Calculated properties

## Nb5Rh [C2/m, No. 12]
MACE-MPA-0 (machine-learned potential) results
remark: without LO-TO splitting
top optical phonon: 223 cm⁻¹

## Ag6Si2O7 [P2/c, No. 13], [010] axis strained uniaxially by -1.5%
r2SCAN results
longest distance from Ag to its first shell of neighbours: 2.482 Å
mean transverse strain: 0.528 %

## KScIn2Br6 [R3, No. 146]
r2SCAN results
energy of formation: -1.6 eV per atom

## Sc2Y2GaN5 [R-3m], on the lattice of Sc2In2GaN5
HSE06 results
bulk modulus: 258 GPa

## tetragonal CaTiO3, [100] axis strained uniaxially by +2.4%
r2SCAN results
remark: doubtful
hole mass (harmonic mean over directions): 1.891 m_e

## TaRuPd4 [F-43m, No. 216]
r2SCAN results
elastic constant C44: 87.91 GPa
largest spin moment on one atom: 1.689 μB
Poisson's ratio (Hill average): 0.324
longitudinal speed of sound in a polycrystal: 5.021 km/s
transverse speed of sound in a polycrystal: 2.565 km/s
elastic Debye temperature: 342.5 K

## CaBSbO5 [P3121, No. 152]
SevenNet-l3i5 (machine-learned potential) results
volume: 13 Å³ per atom

## YLuAu6 [Pmm2]
r2SCAN+SOC results
density of states within about 0.2 eV of the Fermi level: 0.328 states/eV per atom